Simulation summary

| Formula | Space group | Functional | Result |
|---|---|---|---|
| CaCu3Co4O12 | Im-3 | r²SCAN+U | average atomic basin volume of calcium from Bader analysis 10.2 Å3; average atomic basin volume of copper from Bader analysis 8.2 Å3; average atomic basin volume of cobalt from Bader analysis 6.9 Å3; average atomic basin volume of oxygen from Bader analysis 9.6 Å3 |
| AuBaCaN | Cmcm | r2SCAN | average atomic basin volume of barium from Bader analysis 26.2 Å3; average atomic basin volume of calcium from Bader analysis 14.4 Å3; average atomic basin volume of gold from Bader analysis 32.9 Å3; average atomic basin volume of nitrogen from Bader analysis 21.4 Å3 |
| K$_4$MnO$_4$ | P-1 | r²SCAN+U | average atomic basin volume of potassium from Bader analysis 20.0 Å3; average atomic basin volume of manganese from Bader analysis 9.5 Å3; average atomic basin volume of oxygen from Bader analysis 18.3 Å3 |
| AgFeLa$_4$ | C2/c | r2SCAN | average atomic basin volume of lanthanum from Bader analysis 30.3 Å3; average atomic basin volume of iron from Bader analysis 23.9 Å3; average atomic basin volume of silver from Bader analysis 36.2 Å3 |
| CsMnS$_2$ | C2/m | r²SCAN+rVV10 | average atomic basin volume of cesium from Bader analysis 37.9 Å3; average atomic basin volume of manganese from Bader analysis 12.2 Å3; average atomic basin volume of sulfur from Bader analysis 33.5 Å3 |
| InNi$_5$Se$_8$ | F-43m | r2SCAN | average atomic basin volume of nickel from Bader analysis 11.8 Å3; average atomic basin volume of indium from Bader analysis 20.0 Å3; average atomic basin volume of selenium from Bader analysis 24.6 Å3 |
| yttrium borate (YBO$_3$) | P-1 | r2SCAN | average atomic basin volume of yttrium from Bader analysis 12.1 Å3; average atomic basin volume of boron from Bader analysis 1.5 Å3; average atomic basin volume of oxygen from Bader analysis 14.0 Å3 |
| Na$_5$NpO$_4$ | C2/m | r²SCAN+U | average atomic basin volume of sodium from Bader analysis 12.5 Å3; average atomic basin volume of neptunium from Bader analysis 17.0 Å3; average atomic basin volume of oxygen from Bader analysis 19.4 Å3 |
| NaCl-type cerium monosulfide | - | r2SCAN | average atomic basin volume of cerium from Bader analysis 21.7 Å3; average atomic basin volume of sulfur from Bader analysis 27.3 Å3 |
| C6H18I2N2 | P21/c | r²SCAN+rVV10 | average atomic basin volume of carbon from Bader analysis 8.3 Å3; average atomic basin volume of hydrogen from Bader analysis 5.8 Å3; average atomic basin volume of nitrogen from Bader analysis 13.1 Å3; average atomic basin volume of iodine from Bader analysis 55.8 Å3 |
| LaMgCuSn2 | I-4m2 | r2SCAN | average atomic basin volume of lanthanum from Bader analysis 25.4 Å3; average atomic basin volume of magnesium from Bader analysis 6.7 Å3; average atomic basin volume of copper from Bader analysis 19.7 Å3; average atomic basin volume of tin from Bader analysis 34.3 Å3 |
| GeOsSc | P-62m | r2SCAN | average atomic basin volume of scandium from Bader analysis 9.9 Å3; average atomic basin volume of osmium from Bader analysis 21.5 Å3; average atomic basin volume of germanium from Bader analysis 16.8 Å3 |